Relaxed structures from a DFT study of Ir(cyclo[C(CH2CH2)CHCHCHCH])(cod) adsorbed on Ir(100)

They can include metastable forms and reference structures, such as a clean host or a free molecule. Learned potentials proposed many of the starting structures, and made any amorphous part.

A slab (C15H20Ir126), relaxed in rev-vdW-DF2 with the first 75 atoms held:
161
Lattice="13.643 0 0 0 13.643 0 0 0 27.5" pbc="T T F"
Ir 0 0 6
Ir 2.729 0 6
Ir 5.457 0 6
Ir 8.186 0 6
Ir 10.914 0 6
Ir 0 2.729 6
Ir 2.729 2.729 6
Ir 5.457 2.729 6
Ir 8.186 2.729 6
Ir 10.914 2.729 6
Ir 0 5.457 6
Ir 2.729 5.457 6
Ir 5.457 5.457 6
Ir 8.186 5.457 6
Ir 10.914 5.457 6
Ir 0 8.186 6
Ir 2.729 8.186 6
Ir 5.457 8.186 6
Ir 8.186 8.186 6
Ir 10.914 8.186 6
Ir 0 10.914 6
Ir 2.729 10.914 6
Ir 5.457 10.914 6
Ir 8.186 10.914 6
Ir 10.914 10.914 6
Ir 1.364 1.364 7.929
Ir 4.093 1.364 7.929
Ir 6.822 1.364 7.929
Ir 9.55 1.364 7.929
Ir 12.279 1.364 7.929
Ir 1.364 4.093 7.929
Ir 4.093 4.093 7.929
Ir 6.822 4.093 7.929
Ir 9.55 4.093 7.929
Ir 12.279 4.093 7.929
Ir 1.364 6.822 7.929
Ir 4.093 6.822 7.929
Ir 6.822 6.822 7.929
Ir 9.55 6.822 7.929
Ir 12.279 6.822 7.929
Ir 1.364 9.55 7.929
Ir 4.093 9.55 7.929
Ir 6.822 9.55 7.929
Ir 9.55 9.55 7.929
Ir 12.279 9.55 7.929
Ir 1.364 12.279 7.929
Ir 4.093 12.279 7.929
Ir 6.822 12.279 7.929
Ir 9.55 12.279 7.929
Ir 12.279 12.279 7.929
Ir 0 0 9.859
Ir 2.729 0 9.859
Ir 5.457 0 9.859
Ir 8.186 0 9.859
Ir 10.914 0 9.859
Ir 0 2.729 9.859
Ir 2.729 2.729 9.859
Ir 5.457 2.729 9.859
Ir 8.186 2.729 9.859
Ir 10.914 2.729 9.859
Ir 0 5.457 9.859
Ir 2.729 5.457 9.859
Ir 5.457 5.457 9.859
Ir 8.186 5.457 9.859
Ir 10.914 5.457 9.859
Ir 0 8.186 9.859
Ir 2.729 8.186 9.859
Ir 5.457 8.186 9.859
Ir 8.186 8.186 9.859
Ir 10.914 8.186 9.859
Ir 0 10.914 9.859
Ir 2.729 10.914 9.859
Ir 5.457 10.914 9.859
Ir 8.186 10.914 9.859
Ir 10.914 10.914 9.859
Ir 1.368 1.363 11.794
Ir 4.103 1.367 11.8
Ir 6.837 1.373 11.837
Ir 9.52 1.366 11.828
Ir 12.296 1.37 11.795
Ir 1.365 4.102 11.801
Ir 4.09 4.104 11.797
Ir 6.828 4.078 11.84
Ir 9.546 4.093 11.828
Ir 12.281 4.098 11.817
Ir 1.365 6.825 11.81
Ir 4.09 6.822 11.802
Ir 6.826 6.82 11.81
Ir 9.548 6.82 11.81
Ir 12.283 6.82 11.803
Ir 1.366 9.544 11.809
Ir 4.092 9.548 11.805
Ir 12.282 9.547 11.802
Ir 6.83 9.555 11.825
Ir 9.542 9.555 11.827
Ir 1.368 12.271 11.801
Ir 4.085 12.268 11.792
Ir 6.837 12.285 11.847
Ir 9.547 12.266 11.828
Ir 12.288 12.272 11.806
Ir 0.023 -0.001 13.614
Ir 10.941 0.007 13.611
Ir 0.025 2.729 13.619
Ir 2.721 2.735 13.607
Ir 10.932 2.718 13.638
Ir 0.003 5.458 13.629
Ir 2.731 5.456 13.628
Ir 5.453 5.469 13.619
Ir 8.187 5.464 13.643
Ir 10.917 5.476 13.63
Ir -0.001 8.185 13.629
Ir 2.733 8.184 13.628
Ir 5.456 8.183 13.627
Ir 8.186 8.176 13.632
Ir 10.917 8.181 13.627
Ir 0.005 10.913 13.627
Ir 2.729 10.914 13.628
Ir 5.437 10.907 13.616
Ir 10.941 10.89 13.625
Ir 2.727 13.64 13.614
Ir 5.426 13.631 13.637
Ir 5.423 2.734 13.653
Ir 8.194 10.93 13.719
Ir 8.193 0.003 13.779
Ir 8.22 2.721 13.837
C 10.686 0.55 15.615
Ir 6.582 1.347 15.629
C 10.653 2.049 15.627
C 9.281 0.031 15.766
C 9.222 2.432 15.817
H 4.943 3.649 15.793
C 8.19 11.259 15.82
H 3.14 0.5 15.975
H 7.157 11.546 16.066
H 5.024 12.683 16.096
H 11.468 0.053 16.206
H 11.411 2.567 16.231
H 10.216 11.808 16.198
H 9.057 3.382 16.335
H 8.38 10.265 16.259
C 8.535 1.209 16.369
C 9.217 12.258 16.354
C 5.145 2.825 16.5
H 3.022 2.692 16.617
C 5.1 13.641 16.629
H 7.016 3.783 16.84
C 3.782 0.685 16.864
C 3.893 2.202 17.087
C 6.398 2.934 17.156
C 6.228 0.173 17.466
H 8.57 1.165 17.474
H 9.095 12.347 17.457
H 6.949 12.997 17.469
H 3.262 0.192 17.708
H 3.848 2.449 18.162
C 6.642 2.443 18.561
C 6.176 0.989 18.754
H 7.716 2.533 18.786
H 5.149 0.967 19.148
H 6.133 3.115 19.276
H 6.801 0.497 19.513

A slab (C15H20Ir126), relaxed in rev-vdW-DF2 with the first 75 atoms held:
161
Lattice="13.643 0 0 0 13.643 0 0 0 27.5" pbc="T T F"
Ir 0 0 6
Ir 2.729 0 6
Ir 5.457 0 6
Ir 8.186 0 6
Ir 10.914 0 6
Ir 0 2.729 6
Ir 2.729 2.729 6
Ir 5.457 2.729 6
Ir 8.186 2.729 6
Ir 10.914 2.729 6
Ir 0 5.457 6
Ir 2.729 5.457 6
Ir 5.457 5.457 6
Ir 8.186 5.457 6
Ir 10.914 5.457 6
Ir 0 8.186 6
Ir 2.729 8.186 6
Ir 5.457 8.186 6
Ir 8.186 8.186 6
Ir 10.914 8.186 6
Ir 0 10.914 6
Ir 2.729 10.914 6
Ir 5.457 10.914 6
Ir 8.186 10.914 6
Ir 10.914 10.914 6
Ir 1.364 1.364 7.929
Ir 4.093 1.364 7.929
Ir 6.822 1.364 7.929
Ir 9.55 1.364 7.929
Ir 12.279 1.364 7.929
Ir 1.364 4.093 7.929
Ir 4.093 4.093 7.929
Ir 6.822 4.093 7.929
Ir 9.55 4.093 7.929
Ir 12.279 4.093 7.929
Ir 1.364 6.822 7.929
Ir 4.093 6.822 7.929
Ir 6.822 6.822 7.929
Ir 9.55 6.822 7.929
Ir 12.279 6.822 7.929
Ir 1.364 9.55 7.929
Ir 4.093 9.55 7.929
Ir 6.822 9.55 7.929
Ir 9.55 9.55 7.929
Ir 12.279 9.55 7.929
Ir 1.364 12.279 7.929
Ir 4.093 12.279 7.929
Ir 6.822 12.279 7.929
Ir 9.55 12.279 7.929
Ir 12.279 12.279 7.929
Ir 0 0 9.859
Ir 2.729 0 9.859
Ir 5.457 0 9.859
Ir 8.186 0 9.859
Ir 10.914 0 9.859
Ir 0 2.729 9.859
Ir 2.729 2.729 9.859
Ir 5.457 2.729 9.859
Ir 8.186 2.729 9.859
Ir 10.914 2.729 9.859
Ir 0 5.457 9.859
Ir 2.729 5.457 9.859
Ir 5.457 5.457 9.859
Ir 8.186 5.457 9.859
Ir 10.914 5.457 9.859
Ir 0 8.186 9.859
Ir 2.729 8.186 9.859
Ir 5.457 8.186 9.859
Ir 8.186 8.186 9.859
Ir 10.914 8.186 9.859
Ir 0 10.914 9.859
Ir 2.729 10.914 9.859
Ir 5.457 10.914 9.859
Ir 8.186 10.914 9.859
Ir 10.914 10.914 9.859
Ir 1.372 1.383 11.82
Ir 4.099 1.369 11.806
Ir 6.828 1.361 11.798
Ir 9.548 1.364 11.804
Ir 12.267 1.357 11.787
Ir 6.819 4.093 11.812
Ir 9.556 4.103 11.827
Ir 12.285 4.105 11.84
Ir 1.371 6.805 11.811
Ir 4.094 6.817 11.822
Ir 6.823 6.819 11.805
Ir 9.556 6.812 11.828
Ir 12.265 6.817 11.826
Ir 1.367 9.57 11.794
Ir 4.098 9.551 11.816
Ir 6.82 9.552 11.802
Ir 9.547 9.554 11.803
Ir 12.27 9.562 11.805
Ir 1.367 12.283 11.791
Ir 4.104 12.274 11.793
Ir 6.831 12.273 11.799
Ir 9.547 12.281 11.808
Ir 12.272 12.282 11.796
Ir 1.377 4.099 11.862
Ir 4.062 4.09 11.869
Ir 8.186 0.001 13.626
Ir 10.914 -0.001 13.627
Ir 13.631 0.001 13.609
Ir 5.485 2.723 13.618
Ir 8.191 2.726 13.628
Ir 10.915 2.708 13.615
Ir 13.609 2.701 13.648
Ir 5.462 5.466 13.639
Ir 8.172 5.457 13.634
Ir 0.003 8.224 13.606
Ir 2.718 8.209 13.64
Ir 5.478 8.187 13.628
Ir 8.181 8.188 13.626
Ir 10.889 8.213 13.625
Ir -0.001 10.944 13.613
Ir 2.731 10.935 13.614
Ir 5.46 10.915 13.627
Ir 8.185 10.913 13.628
Ir 10.913 10.921 13.626
Ir 2.744 13.612 13.599
Ir 5.471 13.63 13.616
Ir 10.93 5.461 13.722
Ir 13.633 5.516 13.745
Ir 2.794 2.61 13.805
Ir 2.706 5.525 13.809
Ir 1.245 3.927 15.551
C 2.031 7.942 15.629
C 0.533 7.988 15.618
H 0.755 0.356 15.8
H 4.39 1.973 15.8
C 11.294 5.419 15.822
C 2.405 6.507 15.812
C 0.007 6.589 15.769
C 3.304 2.198 15.916
H 11.663 4.407 16.049
H 3.002 0.079 16.159
H 3.859 4.23 16.151
H 11.756 7.478 16.196
H 2.557 8.693 16.234
H 0.037 8.777 16.201
H 12.935 2.115 16.269
H 10.298 5.535 16.278
H 3.358 6.329 16.321
C 1.177 5.823 16.366
C 12.239 6.494 16.353
C 3.099 3.536 16.538
C 2.643 1.022 16.621
C 0.32 2.254 16.632
C 1.105 0.968 16.665
C 0.532 3.344 17.521
H 1.146 5.835 17.473
H 12.336 6.37 17.455
H 0.786 0.395 17.558
H 3.048 1.007 17.652
H 13.298 3.958 17.753
C 2.977 3.695 18.053
H 3.142 4.761 18.278
H 3.799 3.151 18.555
C 1.605 3.277 18.599
H 1.636 2.251 19.001
H 1.321 3.924 19.443

A slab (C15H20Ir126), relaxed in rev-vdW-DF2 with the first 75 atoms held:
161
Lattice="13.643 0 0 0 13.643 0 0 0 27.5" pbc="T T F"
Ir 0 0 6
Ir 2.729 0 6
Ir 5.457 0 6
Ir 8.186 0 6
Ir 10.914 0 6
Ir 0 2.729 6
Ir 2.729 2.729 6
Ir 5.457 2.729 6
Ir 8.186 2.729 6
Ir 10.914 2.729 6
Ir 0 5.457 6
Ir 2.729 5.457 6
Ir 5.457 5.457 6
Ir 8.186 5.457 6
Ir 10.914 5.457 6
Ir 0 8.186 6
Ir 2.729 8.186 6
Ir 5.457 8.186 6
Ir 8.186 8.186 6
Ir 10.914 8.186 6
Ir 0 10.914 6
Ir 2.729 10.914 6
Ir 5.457 10.914 6
Ir 8.186 10.914 6
Ir 10.914 10.914 6
Ir 1.364 1.364 7.929
Ir 4.093 1.364 7.929
Ir 6.822 1.364 7.929
Ir 9.55 1.364 7.929
Ir 12.279 1.364 7.929
Ir 1.364 4.093 7.929
Ir 4.093 4.093 7.929
Ir 6.822 4.093 7.929
Ir 9.55 4.093 7.929
Ir 12.279 4.093 7.929
Ir 1.364 6.822 7.929
Ir 4.093 6.822 7.929
Ir 6.822 6.822 7.929
Ir 9.55 6.822 7.929
Ir 12.279 6.822 7.929
Ir 1.364 9.55 7.929
Ir 4.093 9.55 7.929
Ir 6.822 9.55 7.929
Ir 9.55 9.55 7.929
Ir 12.279 9.55 7.929
Ir 1.364 12.279 7.929
Ir 4.093 12.279 7.929
Ir 6.822 12.279 7.929
Ir 9.55 12.279 7.929
Ir 12.279 12.279 7.929
Ir 0 0 9.859
Ir 2.729 0 9.859
Ir 5.457 0 9.859
Ir 8.186 0 9.859
Ir 10.914 0 9.859
Ir 0 2.729 9.859
Ir 2.729 2.729 9.859
Ir 5.457 2.729 9.859
Ir 8.186 2.729 9.859
Ir 10.914 2.729 9.859
Ir 0 5.457 9.859
Ir 2.729 5.457 9.859
Ir 5.457 5.457 9.859
Ir 8.186 5.457 9.859
Ir 10.914 5.457 9.859
Ir 0 8.186 9.859
Ir 2.729 8.186 9.859
Ir 5.457 8.186 9.859
Ir 8.186 8.186 9.859
Ir 10.914 8.186 9.859
Ir 0 10.914 9.859
Ir 2.729 10.914 9.859
Ir 5.457 10.914 9.859
Ir 8.186 10.914 9.859
Ir 10.914 10.914 9.859
Ir 6.813 1.348 11.837
Ir 1.356 1.372 11.809
Ir 4.094 1.372 11.815
Ir 9.546 1.367 11.807
Ir 12.271 1.374 11.8
Ir 1.357 4.098 11.798
Ir 4.096 4.091 11.805
Ir 6.823 4.089 11.804
Ir 9.553 4.093 11.806
Ir 12.276 4.098 11.809
Ir 1.371 6.832 11.821
Ir 4.089 6.821 11.819
Ir 6.811 6.825 11.816
Ir 9.552 6.819 11.808
Ir 12.287 6.822 11.812
Ir 4.095 9.542 11.812
Ir 6.81 9.55 11.826
Ir 9.561 9.535 11.796
Ir 12.287 9.542 11.804
Ir 1.389 9.559 11.832
Ir 1.357 12.284 11.802
Ir 4.114 12.279 11.83
Ir 6.811 12.283 11.815
Ir 9.54 12.281 11.809
Ir 12.275 12.28 11.795
Ir 2.696 0.025 13.62
Ir 10.912 0.002 13.62
Ir 13.612 0.007 13.614
Ir 5.452 2.73 13.636
Ir 8.184 2.733 13.624
Ir 10.91 2.728 13.629
Ir 13.639 2.734 13.627
Ir 2.723 2.753 13.622
Ir 2.727 5.447 13.622
Ir 5.461 5.432 13.62
Ir 0.003 5.457 13.629
Ir 8.188 5.45 13.627
Ir 10.915 5.458 13.628
Ir 0.013 8.189 13.635
Ir 8.204 8.171 13.619
Ir 10.923 8.187 13.629
Ir 8.221 10.899 13.638
Ir 10.927 10.911 13.608
Ir 13.621 10.918 13.615
Ir 8.193 0 13.658
Ir 2.734 8.192 13.714
Ir 5.505 8.175 13.704
Ir 2.702 10.93 13.702
Ir 5.507 10.91 13.694
Ir 5.416 13.638 13.828
H 5.128 8.106 15.443
C 3.915 8.342 15.461
Ir 6.909 12.145 15.589
C 2.833 13.183 15.649
C 2.572 11.719 15.684
H 8.802 10.053 15.791
C 3.835 10.981 15.752
C 4.314 13.352 15.767
H 3.663 7.434 16.035
H 8.187 0.981 16.111
H 10.236 13.385 16.056
H 2.182 0.204 16.23
H 1.668 11.332 16.165
C 4.867 12.029 16.213
H 4.628 0.604 16.313
C 3.796 9.581 16.363
C 8.481 10.845 16.489
C 8.207 0.014 16.634
H 10.571 11.213 16.68
H 6.729 9.667 16.778
H 2.824 9.474 16.877
C 9.587 13.121 16.915
C 7.227 10.587 17.106
C 9.637 11.598 17.123
H 4.568 9.522 17.152
H 4.884 11.951 17.317
H 6.268 0.439 17.412
C 7.076 13.346 17.432
H 10.012 0.014 17.787
H 9.674 11.345 18.197
C 6.904 11.037 18.511
H 5.846 10.818 18.724
C 7.184 12.537 18.72
H 8.188 12.679 19.149
H 7.481 10.428 19.231
H 6.48 12.946 19.459

A slab (C15H20Ir126), relaxed in rev-vdW-DF2 with the first 75 atoms held:
161
Lattice="13.643 0 0 0 13.643 0 0 0 27.5" pbc="T T F"
Ir 0 0 6
Ir 2.729 0 6
Ir 5.457 0 6
Ir 8.186 0 6
Ir 10.914 0 6
Ir 0 2.729 6
Ir 2.729 2.729 6
Ir 5.457 2.729 6
Ir 8.186 2.729 6
Ir 10.914 2.729 6
Ir 0 5.457 6
Ir 2.729 5.457 6
Ir 5.457 5.457 6
Ir 8.186 5.457 6
Ir 10.914 5.457 6
Ir 0 8.186 6
Ir 2.729 8.186 6
Ir 5.457 8.186 6
Ir 8.186 8.186 6
Ir 10.914 8.186 6
Ir 0 10.914 6
Ir 2.729 10.914 6
Ir 5.457 10.914 6
Ir 8.186 10.914 6
Ir 10.914 10.914 6
Ir 1.364 1.364 7.929
Ir 4.093 1.364 7.929
Ir 6.822 1.364 7.929
Ir 9.55 1.364 7.929
Ir 12.279 1.364 7.929
Ir 1.364 4.093 7.929
Ir 4.093 4.093 7.929
Ir 6.822 4.093 7.929
Ir 9.55 4.093 7.929
Ir 12.279 4.093 7.929
Ir 1.364 6.822 7.929
Ir 4.093 6.822 7.929
Ir 6.822 6.822 7.929
Ir 9.55 6.822 7.929
Ir 12.279 6.822 7.929
Ir 1.364 9.55 7.929
Ir 4.093 9.55 7.929
Ir 6.822 9.55 7.929
Ir 9.55 9.55 7.929
Ir 12.279 9.55 7.929
Ir 1.364 12.279 7.929
Ir 4.093 12.279 7.929
Ir 6.822 12.279 7.929
Ir 9.55 12.279 7.929
Ir 12.279 12.279 7.929
Ir 0 0 9.859
Ir 2.729 0 9.859
Ir 5.457 0 9.859
Ir 8.186 0 9.859
Ir 10.914 0 9.859
Ir 0 2.729 9.859
Ir 2.729 2.729 9.859
Ir 5.457 2.729 9.859
Ir 8.186 2.729 9.859
Ir 10.914 2.729 9.859
Ir 0 5.457 9.859
Ir 2.729 5.457 9.859
Ir 5.457 5.457 9.859
Ir 8.186 5.457 9.859
Ir 10.914 5.457 9.859
Ir 0 8.186 9.859
Ir 2.729 8.186 9.859
Ir 5.457 8.186 9.859
Ir 8.186 8.186 9.859
Ir 10.914 8.186 9.859
Ir 0 10.914 9.859
Ir 2.729 10.914 9.859
Ir 5.457 10.914 9.859
Ir 8.186 10.914 9.859
Ir 10.914 10.914 9.859
Ir 1.375 1.365 11.815
Ir 4.088 1.364 11.796
Ir 6.81 1.356 11.849
Ir 9.545 1.373 11.799
Ir 12.275 1.368 11.805
Ir 1.363 4.101 11.802
Ir 4.098 4.086 11.828
Ir 6.841 4.084 11.832
Ir 9.551 4.095 11.835
Ir 12.277 4.102 11.811
Ir 1.364 6.825 11.804
Ir 4.096 6.822 11.808
Ir 6.817 6.817 11.806
Ir 9.55 6.822 11.803
Ir 12.284 6.827 11.802
Ir 1.363 9.549 11.807
Ir 4.095 9.546 11.809
Ir 6.819 9.548 11.809
Ir 9.55 9.549 11.805
Ir 12.28 9.549 11.807
Ir 1.362 12.272 11.802
Ir 4.097 12.283 11.822
Ir 6.825 12.267 11.818
Ir 9.55 12.271 11.815
Ir 12.283 12.27 11.81
Ir 0.008 2.736 13.61
Ir 0.002 5.459 13.631
Ir 2.725 5.472 13.619
Ir 5.459 5.456 13.636
Ir 8.184 5.487 13.631
Ir 10.922 5.488 13.627
Ir 0.002 8.186 13.629
Ir 2.728 8.186 13.626
Ir 5.459 8.182 13.629
Ir 8.185 8.185 13.627
Ir 10.916 8.186 13.626
Ir 0.002 10.915 13.632
Ir 2.725 10.901 13.622
Ir 5.458 10.908 13.634
Ir 8.187 10.895 13.631
Ir 10.917 10.898 13.629
Ir 0.001 13.639 13.613
Ir 10.912 0.005 13.653
Ir 2.716 2.731 13.668
Ir 5.417 2.72 13.681
Ir 8.149 2.738 13.733
Ir 10.948 2.729 13.67
Ir 2.718 13.624 13.666
Ir 5.414 13.638 13.687
Ir 8.213 13.629 13.662
C 10.368 0.599 15.638
Ir 4.084 1.347 15.61
C 8.873 0.458 15.656
C 10.665 2.066 15.682
C 9.382 2.774 15.728
C 8.286 1.826 15.765
H 2.616 3.777 15.828
H 0.486 0.75 15.936
H 2.249 12.793 15.934
H 6.399 0.07 16.082
H 9.296 3.792 16.109
H 11.514 2.435 16.267
H 8.459 13.309 16.293
H 10.945 13.581 16.298
H 6.675 3.076 16.434
C 2.422 0.08 16.5
C 2.729 2.891 16.479
C 6.008 0.972 16.58
C 7.073 2.069 16.632
H 0.601 2.941 16.568
C 1.176 0.869 16.799
H 4.672 3.656 16.944
C 1.419 2.369 17.04
C 3.972 2.845 17.178
C 3.564 0.087 17.334
H 4.195 12.836 17.282
H 5.787 0.66 17.605
H 0.662 0.404 17.662
H 7.466 2.102 17.672
H 1.385 2.602 18.119
C 4.091 2.276 18.574
C 3.562 0.828 18.67
H 5.147 2.313 18.878
H 2.535 0.827 19.068
H 3.552 2.931 19.283
H 4.165 0.262 19.396
